Calculated properties

| formula | symmetry | system | theory | remark | result |
|---|---|---|---|---|---|
| monoclinic HfO2 | P21/c | Y on Hf's site next to a vacancy of O, on the O site with 3 Hf neighbours at a mean 2.08 Å, net spin 0 μB at charge +1 and 1 μB at charge 0, in a metastable form at charge 0 | HISS | the host also self-traps holes; such values missed their lab check | FWHM at 0 K of the luminescence from hole capture by a centre of charge 0 0.54 eV |
| rearranged form of amorphous Si3N4 with F and NH, after adsorbing 3.4 HF per nm² | - | removal of one surface atom as NH3(g), 1.16 nm² cell | r²SCAN+rVV10 | not checked against measurements; a rebuilt layer, which a real surface needn't reach; an upper bound; one patch of a glass that a learned potential made | removal energy at the easiest site found, with any ligands taken from the surface 0.76 eV |
| clean In$_{2}$O$_{3}$(111) slab with the bixbyite structure | - | ligand transfer O* + COF2 → O-COF* + F*, which hands F to a top In atom (originally bonded to 5 O), periodic surface cell, 1.78 nm² in area | transition-state theory on HSE06-D3(BJ)//r²SCAN+rVV10 | not checked against measurements; a barrierless path may exist; a higher saddle may lie on the way; the saddle covers only a later part of the step | log10 of the first-order rate constant in s⁻¹ for reaction of the adsorbed reactant at 150 °C 11.7; log10 of the first-order rate constant in s⁻¹ for reaction of the adsorbed reactant at 250 °C 11.9; log10 of the first-order rate constant in s⁻¹ for reaction of the adsorbed reactant at 350 °C 12.1 |
| O vacancy near the Al$_{2}$O$_{3}$/In-terminated InP(001) interface | - | 3.5 Å into the amorphous Al2O3 from interface 1, the upper cation-terminated (001) face of InP against Al2O3, at a site bonded to 3 Al | HSE06 | one site in one model; a metastable level; this method missed its lab check | thermodynamic charge-state transition energy (+1/0) from the valence band top of InP 0.78 eV; distance below the InP CBM of the Fermi level at which charge states +1 and 0 have equal formation energy 0.54 eV; Fermi level above the amorphous Al$_{2}$O$_{3}$ VBM at which charge states +1 and 0 have equal formation energy 2.34 eV; E$_{C}$ − E$_{t}$ (+1/0, a-Al$_{2}$O$_{3}$) 3.10 eV |
| rutile MgF2 | P42/mnm | Mn on Mg's site | r²SCAN with HSE06 band edges | this method missed its lab check | most positive stable charge 2 e; lowest thermodynamically stable charge state 0.00 e |
| Σ = 13 (431)[$\bar{1}$11] symmetrical tilt grain boundary decorated with ruthenium in face-centred cubic Cu | - | sitting substitutionally on Cu positions, solute excess counted as 3.07 solute atoms per nm² | r2SCAN | - | nearest-neighbour Ru–Cu spacing (minimum) 2.53 angstrom; net atomic charge of the Ru solute from Bader analysis -0.14 e; GB expansion along the plane normal, referenced to the clean GB -0.02 angstrom |
| gas-phase formation of SiF$_{3}$OOH and HF from SiF$_{4}$ and H$_{2}$O$_{2}$ by protonolysis | - | - | r²SCAN-D4//ωB97X-D3(BJ) | the same calculation in ωB97M-V missed its lab check on activation energies | activation enthalpy at 298 K relative to the separated reactants on the singlet surface 99.2 kJ/mol |
| wet-etch step in which HCl in water breaks the Ge-O bond of the SiGe cluster model GeH(SiH$_{3}$)$_{2}$-OH | - | 3 additional explicit water molecules, 1 M preassociated etchant, associative pathway | LC-ωPBE-D3(BJ)/SMD//B3LYP-D4 | this method missed its lab check; the change with temperature is unreliable | log10 of the pseudo-first-order Eyring rate constant per bond in s⁻¹ at 80 °C and 1 mol/L preassociated etchant 9.2 |
| α-quartz SiO$_{2}$ | - | defect pair of a gallium-on-silicon substitution and a carbon-on-oxygen substitution, ground-state configuration in each charge state | DD-r²SCAN | not checked against measurements | acceptor ionization energy (0/1−) 5.53 eV; d(E$_{T}$ − E$_{V}$)/dp, 0/-1 level 144 meV/GPa; pressure coefficient of E$_{C}$ − ε(0/-1) -15 meV/GPa |
| BAs (F-43m) with C on 1.56% of the B sites (5.7×10²⁰ cm⁻³) | - | periodic array of neutral dopants, at the undoped r2SCAN lattice | r2SCAN | not checked against measurements | mean lattice strain Δa/a on cell relaxation -0.055 %; relative change in lattice parameter per unit dopant concentration -0.96 Å³; calculated change in E$_{g}$ due only to the lattice strain from the dopants -0.002 eV |
| anatase TiO$_{2}$ | - | titanium-site vacancy, net magnetization 1 μB (q = -1), 0 μB (q = -2), metastable geometry for q = -1 | HISS + one-dimensional multiphonon theory with HSE06 coupling | one charge is never the lowest (negative U); such values missed their lab check badly, and real capture can be far faster | electron capture cross section by direct multiphonon emission at 300 K for the defect in charge state -1 9.9e-15 cm² |
| Ru | P6$_{3}$/mmc, hexagonal | substitutional-interstitial Mo-O pair (Mo on the Ru site), cell with 96 lattice sites, defect–defect distance 2.78 Å, 3 bridging host atoms, O 4-fold coordinated to Ru | r2SCAN | not checked against measurements | E$_{bind}$ (> 0 attractive, < 0 repulsive) -0.005 eV |
| the reaction Ir(CH2CHCH2)3* + H* → Ir(CH2CHCH2)2* + CH3CHCH2* on Ir(211) precovered with 5.5 H per nm² | - | 1.82 nm² cell | harmonic transition-state theory on RPBE//rev-vdW-DF2 | only an estimate, as no saddle converged; may be too fast, as any rise to the separated fragments isn't counted | 200 °C forward rate constant per site at unit coverages, log10(k/s⁻¹) -0.1; 300 °C forward rate constant per site at unit coverages, log10(k/s⁻¹) 2.1; 400 °C forward rate constant per site at unit coverages, log10(k/s⁻¹) 3.7 |
| H_i close to the Si(001)–HfSiO$_{4}$ boundary | - | 0.1 Å into the Si from interface 1, the upper (001) face of Si against HfSiO4, bonded to 1 O at charge +1, bonded to 1 Si at charge -1 | r2SCAN | one site in one model; one charge is only metastable; includes a wider rearrangement of the stack; its rebonding leaves an atom further out short of a bond; not converged with the cell's size; the same calculation in HSE06 missed its lab check | ε(+1/0) − E$_{VBM}$, Si 1.46 eV |
| wet-etch step in which HF in water breaks the Ge-O bond of the GeO cluster model Ge(OH)-OGeOH | - | etchant conc. 1 M, 3 added explicit waters, 2nd alternate to the lowest path located, associative type | ωB97M-V/C-PCM//B3LYP-D4 | this method missed its lab check; rough, as a constrained structure stands in for a saddle | effective activation Gibbs energy at 25 °C (maximum rise above the lowest preceding minimum, reactants included) 31.5 kJ/mol |
| two-HF cleavage of the B-O bond of the BSG cluster BF$_{2}$-OSi(OH)$_{3}$, aqueous phase | - | 3 additional explicit water molecules, 1 M preassociated etchant, associative pathway | ωB97M-V/C-PCM//B3LYP-D4 | this method missed its lab check | reactant-complex free energy at 25 °C, referenced to the free reactants 17.8 kJ/mol; Gibbs energy change at 25 °C on going from the separated reactants to transition state 1 (B-F formation accompanied by 3 H transfers) 26.8 kJ/mol; Gibbs free energy at 25 °C of adduct intermediate Int1 referenced to the infinitely separated reactants -29.1 kJ/mol; Gibbs free energy of the second intermediate (adduct) relative to the separated reactants at 25 °C -14.7 kJ/mol; relative free energy of the product complex (PC) at 25 °C, with the sum of the isolated reactants set to zero -45.8 kJ/mol |
| P21/c monoclinic phase of ZrO$_{2}$ with La dopants on 9.38% of cation sites and V co-dopants on 9.38% | - | stress-free, Zr$_{26}$La$_{3}$V$_{3}$O$_{64}$ SQS supercell, one configuration | LDA | - | mean static relative permittivity at constant strain 25.4; minimum principal value of the static relative permittivity tensor at fixed strain 20.8; intermediate principal value of the clamped static dielectric tensor 26.7; greatest principal value of the static relative permittivity tensor at zero strain change 28.7 |
| Ga vacancy near the Al$_{2}$O$_{3}$/As-terminated In$_{0.5}$Ga$_{0.5}$As(001) interface | - | 8.3 Å into the In$_{0.5}$Ga$_{0.5}$As from interface 1, the upper As-terminated (001) face of In$_{0.5}$Ga$_{0.5}$As against Al$_{2}$O$_{3}$, site bonded to 4 As | r2SCAN | one site in one model; one charge is only metastable; not converged with the cell's size; a broken-symmetry spin state; the same calculation in HSE06 missed its lab check | thermodynamic charge-state transition energy (-1/-2) from the valence band top of In$_{0.5}$Ga$_{0.5}$As -0.02 eV |
| gas-phase formation of Al(CH$_{3}$)(PH$_{2}$)Cl and CH$_{4}$ from Al(CH$_{3}$)$_{2}$Cl and PH$_{3}$ by protonolysis | - | - | transition-state theory with Eckart tunneling on CCSD(T)//ωB97X-D3(BJ) | the same calculation in ωB97M-V missed its lab check on rates | log10(k$_{∞}$/cm³ molecule⁻¹ s⁻¹) at 100 °C -28.1; log10(k$_{∞}$/cm³ molecule⁻¹ s⁻¹) at 200 °C -25.1; log10(k$_{∞}$/cm³ molecule⁻¹ s⁻¹) at 300 °C -23.0; log10(k$_{∞}$/cm³ molecule⁻¹ s⁻¹) at 400 °C -21.5 |
| cassiterite (SnO$_{2}$) | - | carbon-on-oxygen substitution, charge +3, spin 1/2, about C1 symmetry, nucleus: O with 1 C at 1.38 Å and 2 Sn at 2.25 to 2.29 Å, 1.38 Å from the atom with the most spin | HSE06 | this charge is never the stable one; a lower, rearranged state exists | p contribution to the site's PAW-sphere spin magnetisation 0.027 electrons |
| interstitial Sn in amorphous In$_{2}$O$_{3}$ | - | charge q = +4, average of all cells | PBEsol on r²SCAN geometries | not checked against measurements; a learned potential made the glass; a lower path may be missing | diffusion barrier for 10 Å of travel starting at the global-minimum site 3.26 eV |
| monoclinic Ga$_{2}$O$_{3}$ | - | bromine-on-oxygen substitution, on O bonded to 3 Ga at 1.91 Å on average, magnetization 1 μB per cell at charge +2 and 0 μB per cell at charge +1 | HSE06 | one charge is never the lowest (negative U); such values missed their lab check | effective vibrational quantum ħΩ at charge +2 along the generalized coordinate Q between charge states +2 and +1 25 meV; lattice relaxation energy in charge state +1, starting from the relaxed structure of charge state +2 1.39 eV; Huang-Rhys parameter for charge state +1, from the relaxed geometry of charge state +2 38; effective vibrational quantum ħΩ at charge +1 along the generalized coordinate Q between charge states +2 and +1 32 meV; photoluminescence linewidth at 0 K for recombination of a conduction-band electron with the defect in charge state +2 0.58 eV |
| a 4-atom Re cluster on monolayer MoSe2 | - | unreacted with the surface | r²SCAN+rVV10 | this method missed its lab check; rests on an intact structure that is metastable against reacting with the surface | heaped or upright minus flat-lying energy difference -0.69 eV |
| a single V adatom on W(110) | - | - | PBEsol | the same calculation in r2SCAN+rVV10 missed its lab check on metal adatoms; functionals disagree on its spin | adatom adsorption energy E$_{ads}$ (gas-phase atom as zero, negative if bound) -5.399 eV |
| hydrogen transfer from cyclo[CH$_{2}$CH$_{2}$CH$_{2}$CH$_{2}$CH$_{2}$CH]* to the mixed Mo–Si-terminated tetragonal MoSi$_{2}$(110) surface, giving cyclo[CH$_{2}$CH$_{2}$CH$_{2}$CH$_{2}$CHCH]* + H* | - | - | harmonic transition-state theory on rev-vdW-DF2 | this method missed its lab check on barriers; the barrier may be too low, as DFT didn't follow the whole path | log₁₀ of the forward rate constant k$_{f}$ (s⁻¹) at 200 °C 6.8; log₁₀ of the forward rate constant k$_{f}$ (s⁻¹) at 300 °C 8.0; log₁₀ of the forward rate constant k$_{f}$ (s⁻¹) at 400 °C 8.8; base-10 logarithm of the per-site reverse rate constant in s⁻¹ at 300 °C and unit coverages 5.4 |
| wurtzite GaN | P63mc | B on Ga's site next to interstitial F, charge 0, spin 1/2, about Cs symmetry, nucleus: Ga with 4 N at 1.90 to 1.96 Å, 4.41 Å from the atom with the most spin, mean of 2 alike | HSE06 | - | ⁶⁹Ga quadrupolar coupling constant C$_{Q}$ 7.07 MHz; EFG asymmetry (V$_{xx}$ − V$_{yy}$)/V$_{zz}$ 0.61; spin-up minus spin-down electron count in the atom's Voronoi cell 0.005 electrons; s contribution to the site's PAW-sphere spin magnetisation 0.001 electrons; p contribution to the site's PAW-sphere spin magnetisation 0.005 electrons; N$_{d}$↑ − N$_{d}$↓ in the atom's PAW sphere 0.001 electrons |
| WC | P-6m2 | F trapped at a vacancy of C | r2SCAN | not checked against measurements | log₁₀ c$_{v}$ for 50% F trapping at 100 °C (c$_{v}$ in vacancies per host atom) -61.9; log₁₀ c$_{v}$ for 50% F trapping at 400 °C (c$_{v}$ in vacancies per host atom) -34.7; log₁₀ c$_{v}$ for 50% F trapping at 800 °C (c$_{v}$ in vacancies per host atom) -22.2 |
| wurtzite AlN | P63mc | C on N's site next to Zr on Al's site, charge -1, spin 1/2, about Cs symmetry, nucleus: Al with 4 N at 1.86 to 1.91 Å, 3.01 Å from the atom with the most spin | HSE06 | the isotropic part lacks core polarization | smallest-magnitude principal value of the ²⁷Al hyperfine tensor 27.1 MHz; ²⁷Al principal hyperfine constant A$_{ii}$ (middle in magnitude) 28.0 MHz; largest-magnitude principal value of the ²⁷Al hyperfine tensor 28.6 MHz |
| zinc-blende AlAs | F-43m | Be on Al's site, in its lowest form at each charge | HSE06 | not checked against measurements | relaxation volume in charge state -1 with the Fermi level at the valence band maximum -11.1 Å³; relaxation volume (charge state -1, electron reservoir at the CBM) -7.7 Å³; formation energy shift per percent of tensile biaxial (001) strain, q = -1, at E$_{F}$ = E$_{V}$ 55 meV/%; dE^f/dε under [110] uniaxial tension, charge state -1, E$_{F}$ = E$_{V}$ 27 meV/% |
| indium gallium oxide (amorphous, 1 In per 5 Ga) | - | O atom (bonded to 1 In and 2 Ga; 2.96 Å from the defect) at an O vacancy (charge 0; the missing O was bonded to 4 Ga; nearest metals Ga at 1.9 Å, Ga at 1.9 Å, Ga at 2.4 Å, Ga at 2.8 Å and Ga at 3.1 Å) | HSE06 on r²SCAN geometries | such values missed their lab check; a learned potential made the glass; includes a lasting rearrangement of the glass | C_Q(¹⁷O) 6.92 MHz |
| thermal ALD of CuAl on Al/Cu-terminated η2-CuAl(001) (axes b < c < a) from [Cu(iPr-amd)]2, then Al(CH3)3, then H2 | - | doses: 10 Pa for 2 s then 100 Pa for 10 s then 100 Pa for 10 s, with 5 s purges, iPr-amd: N,N'-diisopropylacetamidinate | a mean-field microkinetic model on optB88-vdW//rev-vdW-DF2 (worse than guessing on published processes) | this model missed its lab check; growth from the precursor alone may be false; the precursor already loosens a ligand as it lands; the model has no sink for the precursor's carbon, so any that stays limits growth; saturation is unsure, as dense layers rebuild the surface; no growth of CuAl; that may be false, as this functional puts deposition too far uphill | net growth per cycle of aluminum at a deposition temperature of 100 °C 0.00 atoms/nm²; net growth per cycle of copper at a deposition temperature of 100 °C 0.00 atoms/nm² |
| ZnO | - | defect pair of a sodium-on-zinc substitution and a nitrogen-on-oxygen substitution, charge -1, spin 1/2, about C3v symmetry, nucleus: Na with 3 O at 2.16 to 2.17 Å and 1 N at 2.30 Å, part of the defect, 2.3 Å from the atom with the most spin | PBEsol on HSE06 geometries | - | ²³Na quadrupolar coupling constant C$_{Q}$ 4.00 MHz; spin-up minus spin-down electron count in the atom's Voronoi cell 0.032 electrons |